Calculated properties

gas-phase protolysis InCp + N<sub>2</sub>H<sub>4</sub> → In(NH<sub>2</sub>NH) + CpH by PBE0-D3(BJ)//ωB97X-D3(BJ) → ΔH of reaction at 298 K 114.0 kJ/mol
gas-phase abstraction Al(CH3CH(CH3)O)(CH3)2 + F → Al(CH3CH(CH3)O)(CH2)(CH3) + HF by r²SCAN-D4//ωB97X-D3(BJ) → ΔH of reaction at 298 K -157.9 kJ/mol
gas-phase proton-transfer reaction Al(OH)<sub>2</sub>F + H<sub>2</sub>O → Al(OH)<sub>3</sub> + HF by ωB97M-V//ωB97X-D3(BJ) → ΔH of reaction at 298 K 44.6 kJ/mol, reaction free energy ΔG at 100 °C and 1 bar 51.0 kJ/mol, reaction free energy ΔG at 200 °C and 1 bar 52.5 kJ/mol, reaction free energy ΔG at 300 °C and 1 bar 53.9 kJ/mol, reaction free energy ΔG at 400 °C and 1 bar 55.1 kJ/mol
gas-phase abstraction Ru(MeCp)2 + H → Ru(cyclo[C(CH2)CHCHCHCH])(MeCp) + H2 by PW6B95-D3(BJ)//ωB97X-D3(BJ) (remark: the same calculation in ωB97M-V missed its lab check on transition metals' reaction enthalpies) → ΔH of reaction at 298 K -49.2 kJ/mol
gas-phase reaction of MoOCl3 with (CH3)2NNH2 giving MoO(CH3N(CH3)NH)Cl2 and HCl by PW6B95-D3(BJ)//ωB97X-D3(BJ) (remark: the same calculation in ωB97M-V missed its lab check on transition metals' reaction enthalpies) → ΔH of reaction at 298 K -45.7 kJ/mol
gas-phase oxidative addition Ir(EtCp)(CO) + HCl → IrH(EtCp)Cl(CO) by PW6B95-D3(BJ)//ωB97X-D3(BJ) (remark: the same calculation in ωB97M-V missed its lab check on transition metals' reaction enthalpies; strong spin-orbit coupling is left out) → ΔH of reaction at 298 K -240.6 kJ/mol
the gas-phase protolysis MoO2I2 + HN(CH3)2 → MoO2(N(CH3)2)I + HI by CCSD(T)//ωB97X-D3(BJ) (remark: the same calculation in ωB97M-V missed its lab check on transition metals' reaction enthalpies) → ΔH of reaction at 298 K 9.6 kJ/mol
the gas-phase insertion SnCl2 + SiF2 → Sn(SiClF2)Cl by CCSD(T)//ωB97X-D3(BJ) → ΔH of reaction at 298 K -92.3 kJ/mol